compound, symmetry, system, theory, remark, result
PtZn2In, "I-4m2, no. 119", -, DFT (r2SCAN), -, "resistivity times mean free path, ρλ (in the basal plane) 13.40 10⁻¹⁶ Ω m²; resistivity times mean free path, ρλ (along c) 21.67 10⁻¹⁶ Ω m²"
BaMg2SbBi, "P3m1, no. 156", -, DFT (r2SCAN), -, bulk modulus 38 GPa
Ti2TaAlC2, "P3m1, no. 156", -, WC, -, density of states within about 0.4 eV of the Fermi level 0.334 states/eV per atom
Ti2S3Te, "Pmn21, no. 31", -, rVV10, -, volume 22.6 Å³/atom
ZrTa3Si4Te4, "I4mm, no. 107", +2.4% (001) biaxial strain, r²SCAN+D3(BJ)-ATM+SOC, -, calculated band gap 0.00 eV
ScGaAlN3, "P3m1, no. 156", -, DFT (PBEsol), -, long-wavelength refractive index (mean over directions) 2.829
Ti2Au, "I4/mcm, no. 140", -, DFT (r2SCAN), -, volume 17.6 Å³/atom
BeCd3Te2Se2, "Cmm2, no. 35", -, DFT (PBEsol), doubtful, mean electronic relative permittivity 8.177; long-wavelength refractive index (mean over directions) 2.860
RuCuZn2, "Fm-3m, no. 225", -, PET-MAD-S 1.6 (machine-learned potential), -, bulk modulus 160 GPa
GaAlBAs3, "P3m1, no. 156", -, DFT (PBEsol), without LO-TO splitting, highest zone-center phonon frequency 626 cm-1
V2Pd3, I4/mmm, -, DFT (r2SCAN), without LO-TO splitting, highest zone-center phonon frequency 280 cm-1
Ga5Al2As4Sb3, "R3m, no. 160", -1.5% (10-10) biaxial strain, DFT (r2SCAN), -, lattice constant c 70.28 Å; density 5.082 g/cm³; mean distance to the nearest neighbour 2.485 Å; shortest distance from Al to its first shell of neighbours 2.436 Å; longest distance from Al to its first shell of neighbours 2.642 Å; strain normal to the (10-10) plane 0.940 %
GaAl5N6, P3m1, -1% uniaxial strain along [0001], DFT (PBEsol), without LO-TO splitting, highest zone-center phonon frequency 860 cm-1
CdMg2Se2Te, "Cmc21, no. 36", -, PBEsol+D3(BJ), -, calculated smallest direct gap 1.723 eV
SeS2, "P1, no. 1", -, r²SCAN+D3(BJ), -, calculated band gap 1.79 eV
TaNb3Ti2C3, "P3m1, no. 156", -, hybrid DFT (HSE06), -, calculated band gap 0.00 eV
CaCuP, "P63/mmc, no. 194", -, revTPSS, doubtful: it includes the strain energy of another functional's geometry, formation energy -0.84 eV/atom
AuCuGaAl, "Cmme, no. 67", -, hybrid DFT (HSE06), -, density of states within about 0.2 eV of the Fermi level 0.233 states/eV per atom
BaCuAlSi2, "I-4m2, no. 119", under uniaxial strain of +1.6% in the [001] direction, DFT (r2SCAN), -, "density of states within about 0.2 eV of the Fermi level 0.220 states/eV per atom; energy relative to the unstrained cell 1.612 meV/atom; uniaxial stress, positive in tension 1.485 GPa"
CsSbCl6, R-3, -, DFT (r2SCAN), -, volume 30.8 Å³/atom
Mo3Cr, "Immm, no. 71", +1% (001) biaxial strain, DFT (PBEsol), -, volume 14.5 Å³/atom
VW3CN3, "P-6m2, no. 187", -, PET-OMAD-S (machine-learned potential), -, volume 9.7 Å³/atom
MgZn2O3, "I4/mmm, no. 139", +2.25% (001) biaxial strain, DFT (PBEsol), -, volume 9.8 Å³/atom
Ge2P3N, P21, -, DFT (PBEsol), -, transverse speed of sound in a polycrystal 3.078 km/s; elastic Debye temperature 403.6 K
Hf4Se4Te3S, "P3m1, no. 156", -, DFT (LDA), doubtful: it includes the strain energy of another functional's geometry, energy of mixing from HfSeTe and HfSeS in the P3m1 structure 5.687 meV/atom
HfZr3Zn2, P4mm, -, DFT (r2SCAN), without LO-TO splitting, highest zone-center phonon frequency 198 cm-1
SnZrSe3Te, "P3m1, no. 156", -, vdW-DF3-opt2, -, formation energy -0.74 eV/atom
CAsO3, "R-3m, no. 166", -, rVV10, -, hole mass (harmonic mean over directions) 0.737 m_e
PbLaAgSeTe2, Cmcm, -, DFT (PBEsol), -, bulk modulus 48 GPa
Pt2IBr3, "P1, no. 1", "-3% (001) biaxial strain, out-of-plane dimension fixed", hybrid DFT (HSE06), -, calculated band gap 2.28 eV
NiSbO2, "C2221, no. 20", under uniaxial strain of +1% in the [100] direction, DFT (r2SCAN), without LO-TO splitting, highest zone-center phonon frequency 571 cm-1
NaKInGaF6, "F-43m, no. 216", [001]–[110] shear strain: +1.5%, DFT (PBEsol), -, calculated smallest direct gap 4.049 eV